- reaction Cu(P(CH3)3)(Cp)* → Cu(cyclo[CCHCHCHCH])(P(CH3)3)* + H* on Al-terminated θ-CuAl2(001): rev-vdW-DF2 breaking C-H bond distance at the TS 1.54 Å, imaginary frequency of the transition state (magnitude, rigid slab) 1157 cm^-1, Q_ads^TS (Bader, net) -1.69 e, ZPE correction to E_a,fwd -0.17 eV
- surface reaction CH3C(CH2)CH2_ads → CH3C(CH)CH2_ads + H_ads on Al3Sc(111), Al/Sc termination: rev-vdW-DF2 breaking C-H bond distance at the TS 1.43 Å, imaginary frequency of the transition state (magnitude, rigid slab) 688 cm^-1, Q_ads^TS (Bader, net) -1.79 e, ZPE correction to E_a,fwd -0.18 eV
- loss of one H atom from adsorbed CH3NCCH2 to the Ru(10-11) surface, leaving CH3NCCH* and H*: rev-vdW-DF2 breaking C-H bond distance at the TS 1.57 Å, imaginary frequency of the transition state (magnitude, rigid slab) 913 cm^-1, Q_ads^TS (Bader, net) -0.76 e, ZPE correction to E_a,fwd -0.16 eV
- cyclo[CCCH2CH2CCCH2CH]* + O* → cyclo[CCCH2CHCCCHCH2]* + OH* on Ir(211): rev-vdW-DF2 breaking C-H bond distance at the TS 1.54 Å, hydrogen-oxygen distance in the activated complex (bond being formed) 1.20 Å, imaginary frequency of the transition state (magnitude, rigid slab) 1534 cm^-1, Q_ads^TS (Bader, net) -1.24 e, ZPE correction to E_a,fwd -0.18 eV
- loss of one H atom from adsorbed CH3CH2CH2C to the surface, forming CH3CH2CHC* and H*, on Si-terminated NbSi2(10-12): rev-vdW-DF2 breaking C-H bond distance at the TS 1.63 Å, imaginary frequency of the transition state (magnitude, rigid slab) 820 cm^-1, Q_ads^TS (Bader, net) -1.56 e, ZPE correction to E_a,fwd -0.17 eV
- the reaction CH2CNHCH2* → CH2CNHCH* + H* on Co/Si-terminated CoSi(100): rev-vdW-DF2 breaking C-H bond distance at the TS 1.62 Å, imaginary frequency of the transition state (magnitude, rigid slab) 738 cm^-1, Q_ads^TS (Bader, net) -0.87 e, ZPE correction to E_a,fwd -0.14 eV
- reaction Mo(C6H6)* + O* → Mo(cyclo[CCHCHCHCHCH])* + OH* on Mo(110): rev-vdW-DF2 breaking C-H bond distance at the TS 1.56 Å, hydrogen-oxygen distance in the activated complex (bond being formed) 1.17 Å, imaginary frequency of the transition state (magnitude, rigid slab) 1126 cm^-1, Q_ads^TS (Bader, net) -1.99 e, ZPE correction to E_a,fwd -0.12 eV
- decomposition step of surface-bound cyclic CH(O)CHCHCHCH to cyclic CCHCH(O)CHCH plus adsorbed H on W(110): rev-vdW-DF2 breaking C-H bond distance at the TS 1.58 Å, imaginary frequency of the transition state (magnitude, rigid slab) 1103 cm^-1, Q_ads^TS (Bader, net) -1.97 e, ZPE correction to E_a,fwd -0.16 eV
- dissociation of adsorbed CHOH into adsorbed COH and adsorbed H on the Ru/Si-terminated (110) surface of CsCl-type RuSi: rev-vdW-DF2 breaking C-H bond distance at the TS 1.45 Å, imaginary frequency of the transition state (magnitude, rigid slab) 523 cm^-1, Q_ads^TS (Bader, net) -0.87 e, ZPE correction to E_a,fwd -0.14 eV
- surface reaction CH3NCH2_ads → CH3NCH_ads + H_ads on TiN(100), N/Ti termination: rev-vdW-DF2 breaking C-H bond distance at the TS 1.83 Å, imaginary frequency of the transition state (magnitude, rigid slab) 450 cm^-1, Q_ads^TS (Bader, net) -0.32 e, ZPE correction to E_a,fwd -0.12 eV
- the reaction C2H5* → C2H4* + H* on Al-terminated Al3Ta(110): rev-vdW-DF2 breaking C-H bond distance at the TS 1.97 Å, imaginary frequency of the transition state (magnitude, rigid slab) 278 cm^-1, Q_ads^TS (Bader, net) -0.80 e, ZPE correction to E_a,fwd -0.15 eV
- loss of one H atom from adsorbed CH3C(O)NCH to the Co(0001) surface, leaving CH3C(O)NC* and H*: rev-vdW-DF2 breaking C-H bond distance at the TS 1.39 Å, imaginary frequency of the transition state (magnitude, rigid slab) 174 cm^-1, Q_ads^TS (Bader, net) -0.78 e, ZPE correction to E_a,fwd -0.13 eV
- loss of one H atom from adsorbed CH2NH to the surface, forming CHNH* and H*, on Si-terminated TaSi2(10-12): rev-vdW-DF2 breaking C-H bond distance at the TS 1.67 Å, imaginary frequency of the transition state (magnitude, rigid slab) 935 cm^-1, Q_ads^TS (Bader, net) -1.72 e, ZPE correction to E_a,fwd -0.16 eV
- reaction Mo((CH3)3CN)2* → Mo(CH3C(CH2)(CH3)N)((CH3)3CN)* + H* on Si-terminated Mo3Si(110): rev-vdW-DF2 breaking C-H bond distance at the TS 1.67 Å, imaginary frequency of the transition state (magnitude, rigid slab) 478 cm^-1, Q_ads^TS (Bader, net) -1.19 e, ZPE correction to E_a,fwd -0.15 eV
- loss of one H atom from adsorbed CH3CH to the Rh(211) surface, leaving CH3C* and H*: rev-vdW-DF2 breaking C-H bond distance at the TS 1.40 Å, imaginary frequency of the transition state (magnitude, rigid slab) 393 cm^-1, Q_ads^TS (Bader, net) -0.21 e, ZPE correction to E_a,fwd -0.11 eV
- the reaction CH3N(CH2)CH2CH(CH3)O* → CH3CH(O)CH2N(CH2)CH2* + H* on Ni-terminated δ-Ni2Si(100) (axes b < a < c): rev-vdW-DF2 breaking C-H bond distance at the TS 1.70 Å, imaginary frequency of the transition state (magnitude, rigid slab) 842 cm^-1, Q_ads^TS (Bader, net) -0.85 e, ZPE correction to E_a,fwd -0.17 eV
- loss of one H atom from adsorbed CH3CH2CH2 to the Pt(111) surface, leaving CH3CH2CH* and H*: rev-vdW-DF2 breaking C-H bond distance at the TS 1.50 Å, imaginary frequency of the transition state (magnitude, rigid slab) 692 cm^-1, Q_ads^TS (Bader, net) 0.10 e, ZPE correction to E_a,fwd -0.12 eV
- reaction MoCp2* → Mo(cyclo[CCHCHCHCH])(Cp)* + H* on Si-terminated tetragonal MoSi2(112): rev-vdW-DF2 (remark: the barrier may be too low, as DFT didn't follow the whole path) breaking C-H bond distance at the TS 1.62 Å, imaginary frequency of the transition state (magnitude, rigid slab) 719 cm^-1, Q_ads^TS (Bader, net) -1.47 e, ZPE correction to E_a,fwd -0.19 eV
- *CH3CH(CH3)NCHCNC(CH2)CH3 + *O → *CH3CH(CH3)NCHCNC(CH2)CH2 + *OH on Ni(111): rev-vdW-DF2 (remark: the barrier may be too low, as DFT didn't follow the whole path) breaking C-H bond distance at the TS 1.54 Å, hydrogen-oxygen distance in the activated complex (bond being formed) 1.11 Å, imaginary frequency of the transition state (magnitude, rigid slab) 638 cm^-1, Q_ads^TS (Bader, net) -1.55 e, ZPE correction to E_a,fwd -0.13 eV